First-principles data

With r2SCAN, we obtain for the CdZn3S2Se2(010) surface in No. 8 (slab thickness = 5.9 Å) a CBM depth below vacuum of 3.62 eV.
Calculations on P_N in perovskite LaZrNO2 (1-in-8 replacement) with PBEsol (remark: doubtful: the cell isn't fully relaxed) yield a substitution energy of 2.26 eV.
With HSE06, we obtain for P_Si (next to 2 Ge and 2 Si) in Si2GeSn in No. 24 (1-in-16 replacement) a substitution energy of 0.60 eV.
With PBEsol, we obtain for W_Ti in baddeleyite TiO2 (1-in-8 replacement) (remark: doubtful: the moment doesn't fit the electron count, so bands are partly filled on this k-mesh) a net μ_spin per cell of 1.642 Bohr magnetons and a maximum local spin moment of 0.403 Bohr magnetons.
Calculations on Pb_Ge in Zr4Co7Ge6 in No. 229 (1-in-12 replacement) with r2SCAN yield a lattice parameter along the a axis of 7.879 Å, an average distance from the impurity site to the 5 nearest atoms of 2.606 Å and a ΔV_atom/V_atom of 2.056 %.
Calculations on Au_Ni (site 2 of 4) in IrNi2CuAl4 in No. 25 (doped with 25% gold) with MN12-L yield an electronic density of states near the Fermi level (within about 0.4 eV) of 0.277 states/eV per atom.
Calculations on the Pb3SeTe2(110) surface in No. 129 (slab thickness = 9.6 Å) with r2SCAN+rVV10 yield a calculated E_gap of 0.94 eV.
Calculations on Au substituting for Pd (site 1 of 2) in D022 VPd3 in I4/mmm (1 in 24) with r2SCAN (remark: doubtful: it includes the strain energy of another functional's geometry) yield a substitution energy of 0.05 eV.
Calculations on Zr6MnPb2 in No. 189 with optB88-vdW yield an electronic density of states near the Fermi level (within about 0.4 eV) of 1.084 states/eV per atom.
Calculations on Mo4Cr3 in No. 139 with HISS yield an electronic density of states near the Fermi level (within about 0.2 eV) of 0.439 states/eV per atom.
Calculations on the (110) surface of MgVO3 in Cmcm (9.3 Å film) with r2SCAN yield an E_vac − E_VBM of 4.48 eV.
Calculations on HfNi6Ge6 in No. 191 with PET-OMat-S (machine-learned potential) yield a V/N of 13.6 Å³ per atom.
Calculations on Co_Ni (site 1 of 3) in MnFe5Ni6 in No. 123 (doped with 16.7% cobalt) with LDA yield an electronic density of states near the Fermi level (within about 0.4 eV) of 1.149 states/eV per atom, a spin polarization P close to the Fermi level of -40.03 %, a net μ_spin per cell of 21.31 Bohr magnetons and a maximum local spin moment of 3.137 Bohr magnetons.
With r2SCAN+SOC, we obtain for the CaScCu2Ge2(11-20) surface in No. 164 (slab thickness = 8.4 Å) an electronic density of states near the Fermi level (within about 0.2 eV) of 0.432 states/eV per atom.
Calculations on a neutral Sc vacancy in Sc2NO in R-3m (28-atom cell, from the pure elements) with MACE-MPA-0 (machine-learned potential) yield an E_form of 2.58 eV.
Calculations on a neutral Li-on-Sb antisite in Rb2Li4SbBi in Pmm2 (32-atom cell) with PBEsol (remark: doubtful: the moment doesn't fit the electron count, so bands are partly filled on this k-mesh) yield a calculated widest gap in the density of states around EF of 0.292 eV and a calculated HOMO-LUMO gap of 0.000 eV.
Calculations on Mg6MnGa2 in No. 189 with PBEsol (remark: not the ground state) yield a bulk modulus K of 46 GPa.
Calculations on the Ti4In(010) surface in No. 71 (slab thickness = 7.8 Å) with r2SCAN+SOC yield a work function φ of 3.75 eV.
Calculations on Se_Cl (site 1 of 2) in Li6NCl3 in No. 164 (1-in-12 replacement) with r2SCAN yield a lattice parameter along the a axis of 3.640 Å, a lattice parameter c of 12.32 Å, an average distance from the impurity site to the 6 nearest atoms of 2.440 Å and a ΔV_atom/V_atom of 0.670 %.
With HSE06, we obtain for the Ir2CoPt(11-20) surface in No. 160 (slab thickness = 5.4 Å) a calculated E_gap of 0.00 eV.
Calculations on Mg2Ag3In in No. 164 with PET-OMAD-S (machine-learned potential) yield an elastic constant C44 of 20.62 GPa, a Poisson's ratio (Hill) of 0.360, a polycrystalline longitudinal sound velocity of 3.713 km s⁻¹, a speed of sound (shear waves, polycrystal) of 1.735 km s⁻¹ and a Debye temperature (elastic) of 221.7 K.
With HSE06, we obtain for Te_P in K3InP2 in No. 15 (1-in-8 replacement) a calculated widest gap in the density of states around EF of 1.306 eV and a calculated HOMO-LUMO gap of 0.000 eV.
With HSE06, we obtain for YBiO2F2 in P-4m2 a calculated widest gap in the density of states around EF of 3.280 eV and a calculated HOMO-LUMO gap of 3.280 eV.
With LDA, we obtain for In2Ga2Al2N3AsP2 in P1 an electronic density of states near the Fermi level (within about 0.4 eV) of 0.129 states/eV per atom.